{"formula": "Cu6InSn", "sg": "P-6m2", "case": "(11-20) surface, 5.4 Å film", "xc": "MACE-MPA-0 (machine-learned potential)", "surface energy [J/m2]": 0.84}
{"formula": "Sc6ZnTe2", "sg": "P-62m", "case": "(10-10) surface, 13.3 Å film", "xc": "r2SCAN+SOC", "remark": "doubtful: it includes the strain energy of another functional's geometry", "surface energy [J/m2]": 0.92}
{"formula": "BiCoZr3(0 1 0) surface", "sg": "P21/m, monoclinic", "case": "thickness t = 7.9 Å", "xc": "r2SCAN", "surface energy [J/m2]": 1.62}
{"formula": "PdYGe2(0 0 1) surface", "sg": "Cmcm, orthorhombic", "case": "thickness t = 8.5 Å", "xc": "mBEEF", "remark": "doubtful: it includes the strain energy of another functional's geometry", "surface energy [J/m2]": 0.93}
{"formula": "CrN2", "sg": "P-6m2", "case": "(11-20) surface, 6.7 Å film", "xc": "r2SCAN+rVV10", "remark": "doubtful: it includes the strain energy of another functional's geometry", "surface energy [J/m2]": 2.80}
{"formula": "InRh2Ba(10-10) surface", "sg": "P63/mmc, hexagonal", "case": "thickness t = 12.0 Å", "xc": "BEEF-vdW", "remark": "doubtful: it includes the strain energy of another functional's geometry", "surface energy [J/m2]": 1.12}
{"formula": "Bi2Zn2Ba(1 0 0) surface", "sg": "I4/mmm, tetragonal", "case": "thickness t = 7.5 Å", "xc": "PET-OMat-S (machine-learned potential)", "surface energy [J/m2]": 0.32}
{"formula": "silver astatide (AgAt)", "sg": "F-43m, cubic", "case": "(1 1 0) surface plane, thickness t = 7.0 Å", "xc": "optB86b-vdW", "remark": "doubtful: it includes the strain energy of another functional's geometry", "surface energy [J/m2]": 0.18}
{"formula": "CoAuS2(11-20) surface", "sg": "P63/mmc, hexagonal", "case": "thickness t = 8.3 Å", "xc": "WC", "remark": "doubtful: it includes the strain energy of another functional's geometry", "surface energy [J/m2]": 0.84}
{"formula": "Co3Pt4Cu", "sg": "P4/mmm", "case": "(110) surface, 9.5 Å film", "xc": "HISS", "remark": "doubtful: it includes the strain energy of another functional's geometry", "surface energy [J/m2]": 1.75}
{"formula": "Cu2CoZr(1 0 0) surface", "sg": "I4/mmm, tetragonal", "case": "thickness t = 3.6 Å", "xc": "PET-OMat-S (machine-learned potential)", "surface energy [J/m2]": 1.73}
{"formula": "Pb6S5(1 1 0) surface", "sg": "C2/m, monoclinic", "case": "thickness t = 5.9 Å", "xc": "r2SCAN", "surface energy [J/m2]": 0.28}
{"formula": "Sn2GaAu2(1 1 0) surface", "sg": "Cmc21, orthorhombic", "case": "thickness t = 8.1 Å", "xc": "HSE06", "remark": "doubtful: it includes the strain energy of another functional's geometry", "surface energy [J/m2]": 0.56}
{"formula": "Al2GaAuLa(1 0 0) surface", "sg": "Imm2, orthorhombic", "case": "thickness t = 8.6 Å", "xc": "r2SCAN", "surface energy [J/m2]": 1.22}
{"formula": "AlGaNAs(1 0 0) surface", "sg": "Pmn21, orthorhombic", "case": "thickness t = 8.7 Å", "xc": "r2SCAN", "surface energy [J/m2]": 0.65}
{"formula": "MoW2Ta(0 1 0) surface", "sg": "Imm2, orthorhombic", "case": "thickness t = 4.5 Å", "xc": "HSE06", "remark": "doubtful: it includes the strain energy of another functional's geometry", "surface energy [J/m2]": 3.34}